1. Ca2N2S (#15), pressure: 8 GPa: r2SCAN V/N 16 Å³ per atom
2. Ca2HfNb3Ir4 (#21): TPSS (remark: doubtful: it includes the strain energy of another functional's geometry) formation energy -0.4 eV atom⁻¹
3. CuVF6 (#148): WC formation energy -2.4 eV atom⁻¹
4. TiRu2Ni3Al4 (#99): PBEsol reflectivity at 589 nm 47.89 %, n(589 nm) 3.128, k at 589 nm 2.640, n(193 nm) 1.632, k at 193 nm 2.153